| formula | symmetry | system | functional | remark | result | observed |
|---|---|---|---|---|---|---|
| K<sub>8</sub>NaLi<sub>3</sub>Sb<sub>4</sub> | Imm2, No. 44 | - | r2SCAN | - | m<sub>h</sub>* (harmonic average over directions) 0.740 m0 | - |
| ordered Cd<sub>0.5</sub>Mg<sub>0.5</sub>S | I-42d, No. 122 | on the lattice of PbMgS2 | PBEsol | - | m<sub>h</sub>* (harmonic average over directions) 0.478 m0 | - |
| KInI<sub>3</sub> | R-3, No. 148 | - | N12 | - | m<sub>h</sub>* (harmonic average over directions) 1.001 m0; G<sub>Hill</sub> 4.24 GPa; Young's modulus E in the Hill approximation 11.26 GPa; second-order elastic constant C<sub>11</sub> 17.27 GPa; second-order elastic constant C<sub>12</sub> 8.29 GPa | - |
| CsB<sub>3</sub>S<sub>5</sub> | P1, No. 1 | +1.5% uniaxial strain along [100] | optB88-vdW | doubtful | m<sub>h</sub>* (harmonic average over directions) 2.140 m0 | - |
| CaSnO<sub>2</sub> | Pmmn, No. 59 | - | LDA (VWN) | - | m<sub>h</sub>* (harmonic average over directions) 0.804 m0 | - |
| Bi2WO6 | C2/m | -4.5% uniaxial strain along [010], other dimensions held | r2SCAN | doubtful | m<sub>h</sub>* (harmonic average over directions) 2.510 m0; E<sub>strain</sub> 34.67 meV atom⁻¹ | - |
| SrCaHf<sub>2</sub>O<sub>6</sub> | P4/mmm, No. 123 | on the lattice of SrPbHf2O6 | PBEsol | doubtful | m<sub>h</sub>* (harmonic average over directions) 1.267 m0 | - |
| Ce<sub>2</sub>HfO<sub>6</sub> | P-3m1, No. 164 | -1% uniaxial strain along [0001] | LAK | - | m<sub>h</sub>* (harmonic average over directions) 1.923 m0; E<sub>strain</sub> 0.789 meV atom⁻¹; uniaxial stress (tension positive) -1.677 GPa | - |
| CsCl-type caesium bromide | Pm-3m, No. 221 | -2.4% biaxial strain in the (110) plane | LDA | - | m<sub>h</sub>* (harmonic average over directions) 0.888 m0; E<sub>strain</sub> 5.989 meV atom⁻¹; avg. in-plane stress (+ = tension) -1.208 GPa | - |
| GeSbSe | C2/m, No. 12 | - | r2SCAN+D3(BJ) | doubtful: the gap is so narrow that the bands may be inverted | m<sub>h</sub>* (harmonic average over directions) 0.236 m0 | - |
| K2PtBr6 | P4/mnc | +1.5% biaxial strain in the (001) plane | PBEsol | doubtful | m<sub>h</sub>* (harmonic average over directions) 1.096 m0 | - |
| C12H12N2Te2 | P-1 | at 8 GPa | r2SCAN+rVV10 | - | m<sub>h</sub>* (harmonic average over directions) 0.722 m0 | - |
| open-framework elemental silicon (Si24) | Cmcm, No. 63 | -0.8% uniaxial strain along [001] | LDA | - | m<sub>h</sub>* (harmonic average over directions) 0.297 m0 | unstrained Si (phase not stated): hole mass = 0.16 m_e (smallest effective mass) |
| C<sub>7</sub>H<sub>6</sub>ClNO<sub>2</sub> | P-1, No. 2 | at 4.5 GPa | rVV10 | - | m<sub>h</sub>* (harmonic average over directions) 2.572 m0 | - |
| RbK4CuAs2 | R-3m | - | HSE06 | doubtful | m<sub>h</sub>* (harmonic average over directions) 1.027 m0 | - |
| CaSnC2O6 | R-3 | -1.5% biaxial strain in the (0001) plane | SCAN | doubtful | m<sub>h</sub>* (harmonic average over directions) 2.579 m0 | - |
| C<sub>5</sub>FeO<sub>5</sub> | C2/c, No. 15 | at 1 GPa | mBEEF | doubtful | m<sub>h</sub>* (harmonic average over directions) 6.417 m0 | - |
| In5GaAlP7 | R3m | -2.4% biaxial strain in the (0001) plane | PBEsol | - | m<sub>h</sub>* (harmonic average over directions) 0.202 m0; E<sub>strain</sub> 13.32 meV atom⁻¹; avg. in-plane stress (+ = tension) -3.792 GPa | - |
| ordered Cs<sub>0.5</sub>K<sub>2.5</sub>As | P3m1, No. 156 | - | r2SCAN | doubtful | m<sub>h</sub>* (harmonic average over directions) 1.967 m0 | - |
| BaSrRhH<sub>5</sub> | Imm2, No. 44 | - | LDA | doubtful | m<sub>h</sub>* (harmonic average over directions) 1.249 m0 | - |
| ZnHfN<sub>2</sub> | I4<sub>1</sub>/amd, No. 141 | - | PBEsol | - | m<sub>h</sub>* (harmonic average over directions) 0.559 m0; median optical transition energy 5.069 eV | - |
| C16H12O2Se9 | P-1 | - | PBEsol+D3(BJ) | - | m<sub>h</sub>* (harmonic average over directions) 1.855 m0 | - |
| Ba<sub>2</sub>OTe | P4/nmm, No. 129 | -3% biaxial strain in the (001) plane, other dimensions held | r2SCAN | - | m<sub>h</sub>* (harmonic average over directions) 0.499 m0; median optical transition energy 6.053 eV; E<sub>strain</sub> 22.50 meV atom⁻¹; avg. in-plane stress (+ = tension) -3.802 GPa | - |
| RbSeO<sub>2</sub>F | P2<sub>1</sub>/m, No. 11 | +1.6% biaxial strain in the (001) plane | PBEsol | doubtful | m<sub>h</sub>* (harmonic average over directions) 3.829 m0 | - |